DFT results

compound, space group, case, functional, remark, surface energy per unit area [J m⁻²]
Sc2ZrO, Cmmm, (021) surface, r2SCAN, -, 1.42
titanium aluminum carbide 312, #194, (10-11)-oriented surface, r2SCAN+rVV10, -, 2.57
AlSiCN, Pmn21, (100) surface, r2SCAN, -, 2.59
TiTaSe, #129, (001)-oriented surface, vdW-DF-cx, -, 0.26
CsCl-type HfCo, -, (211)-oriented surface, r2SCAN, -, 2.46
PdF2-type magnesium fluoride, -, (201)-oriented surface, r2SCAN+rVV10, -, 0.99
CaSe3, #113, (211)-oriented surface, r2SCAN, perhaps lowered by a distortion, 0.29
NaSbSe2, #166, (10-14)-oriented surface, r2SCAN+rVV10, -, 0.31
Sr2Pd, #62, (010)-oriented surface, r2SCAN, -, 0.46
CaPtCu, Imma, (211) surface, PBEsol, -, 1.27
KLuO2, #166, (0001)-oriented surface, r2SCAN+rVV10, -, 0.98
YTiNbO6, #14, (11-1)-oriented surface, r2SCAN, -, 1.26
thiospinel magnesium thiochromite, -, (310)-oriented surface, r2SCAN, may be polar, 0.93
Ti6C2N, #136, (211)-oriented surface, r2SCAN, -, 2.75
chalcopyrite BeSnP2, -, (213)-oriented surface, r2SCAN+rVV10, may be polar, 1.24
HgAlI4, #2, (001)-oriented surface, r2SCAN+rVV10, -, 0.10
La8Ir24AuGa15, #35, (110)-oriented surface, r2SCAN, -, 1.57
Ti2Ge3Si, Pmma, (113) surface, r2SCAN, -, 1.28
full-Heusler Sr2AuBi, -, (111)-oriented surface, r2SCAN+rVV10, -, 0.63
SrCaYRuO6, #7, (001)-oriented surface, r2SCAN, -, 1.19
Nd4TiSn3O14, #166, (10-11)-oriented surface, r2SCAN, may be polar, 1.34
CuSbTe, #12, (100)-oriented surface, r2SCAN+rVV10, perhaps lowered by a distortion, 0.33
Sc10Ge3Sb3, #189, (0001)-oriented surface, r2SCAN+rVV10, -, 1.27
Mg2FeF6, #136, (110)-oriented surface, r2SCAN+U, -, 0.72
Ca2Zn5Si, #63, (130)-oriented surface, r2SCAN, -, 1.01
Ag2BiCuO4, #1, (-111)-oriented surface, r2SCAN, -, 0.57
Ba4PdSn11O16, #6, (10-1)-oriented surface, r2SCAN, perhaps lowered by a distortion, 0.40
Sc2N, #166, (0001)-oriented surface, r2SCAN, -, 1.48
SrAg2In2, #62, (012)-oriented surface, r2SCAN, -, 0.79
HoRhSn, #189, (11-21)-oriented surface, r2SCAN, -, 1.22
KPt4Ga4, #97, (100)-oriented surface, r2SCAN, -, 0.54
PrZnGe, #194, (10-13)-oriented surface, r2SCAN, -, 1.22